{"formula": "monoclinic Ni7Nb2", "sg": "C2/m", "case": "(001) facet, 5.9 Å thin film", "xc": "HSE06", "WF [eV]": 5.0}
{"formula": "monoclinic Al5Pt11", "sg": "P2/m", "case": "Pt-site Pd (site 1 of 7), 1/22 substitution", "xc": "HSE06", "average DOS within approximately ±0.4 eV of the Fermi level [states/eV per atom]": 0.289}
{"formula": "monoclinic SrHOBr", "sg": "C2/m", "case": "O-site S, 1/8 substitution", "xc": "PBEsol", "computed largest Eg near the Fermi energy [eV]": 3.756, "computed electronic gap between occupied and empty levels [eV]": 3.756}
{"formula": "hexagonal AlV3Nb2", "sg": "P63/mmc", "xc": "r2SCAN", "unit-cell parameter a [Å]": 4.910, "lattice parameter c [Å]": 8.723}
{"formula": "triclinic AlIn5P3As3", "sg": "P1", "xc": "B3PW91", "computed largest Eg near the Fermi energy [eV]": 1.524, "computed electronic gap between occupied and empty levels [eV]": 1.524}
{"formula": "scheelite-type CrSrO4", "case": "(001) facet, 12.3 Å thin film", "xc": "PBEsol", "EA [eV]": 4.7}
{"formula": "orthorhombic PtY2Si3", "sg": "Fmmm", "xc": "r2SCAN", "unit-cell parameter a [Å]": 8.090, "b-axis lattice constant [Å]": 8.245, "lattice parameter c [Å]": 14.03}
{"formula": "tetragonal Cd2STe", "sg": "I-42d", "xc": "SevenNet-l3i5 (machine-learned potential)", "modulus of rigidity (Hill average) [GPa]": 13.69, "Hill Young's modulus EH [GPa]": 37.15, "elastic tensor component C11 [GPa]": 54.63, "elastic tensor component C12 [GPa]": 38.20, "elastic tensor component C13 [GPa]": 37.79, "elastic tensor component C33 [GPa]": 53.69}